Ta4Al2CN [P-3m1], (11-20) surface, 4.5 Å film by r2SCAN+SOC => density of states within about 0.2 eV of the Fermi level 0.439 states/eV per atom
TiTaNb2C3 [R3m], (11-20) surface, 7.8 Å film by r2SCAN+SOC => density of states within about 0.2 eV of the Fermi level 0.546 states/eV per atom
orthorhombic PdZn5(010) surface [Cmmm], 11.5 Å thick film by N12 (remark: doubtful) => density of states within about 0.2 eV of the Fermi level 0.263 states/eV per atom
hexagonal In3Ga4Ge2(10-10) surface [P-62m], 18.8 Å thick film by optB88-vdW => density of states within about 0.2 eV of the Fermi level 0.409 states/eV per atom
Sc3RuAg2, film, in (110) orientation,, ~9 Å thick, indexed on the ordered crystal's axes, outermost Ag replaced by Cd by HSE06 => density of states within about 0.2 eV of the Fermi level 0.605 states/eV per atom
LaCuGa [P-62m], (10-10) surface, 18.2 Å film by r2SCAN => density of states within about 0.2 eV of the Fermi level 0.657 states/eV per atom
hexagonal YCuIn(10-10) surface [P-62m], 12.9 Å thick film by PBEsol => density of states within about 0.2 eV of the Fermi level 0.714 states/eV per atom
Fe3CoPt4 [P4/mmm], (110) surface, 3.8 Å film by HISS (remark: doubtful: the cells may be in different spin or electronic states, so their differences needn't come from the stated change) => density of states within about 0.2 eV of the Fermi level 0.264 states/eV per atom, spin polarisation near the Fermi level -34.66 %, largest spin moment on one atom 3.656 μB
hexagonal Sc4GaGeC2(11-20) surface [P-6m2], 4.9 Å thick film by r2SCAN => density of states within about 0.2 eV of the Fermi level 0.180 states/eV per atom
tetragonal Ni6GeTe2 [I4mm] by optPBE-vdW => density of states within about 0.2 eV of the Fermi level 0.603 states/eV per atom
monoclinic TiMoSe4 [C2/m], 2D form, number of layers: 1 by MS1 => density of states within about 0.2 eV of the Fermi level 0.519 states/eV per atom
ZrSeTe [P21/m] by r2SCAN-L => density of states within about 0.2 eV of the Fermi level 0.093 states/eV per atom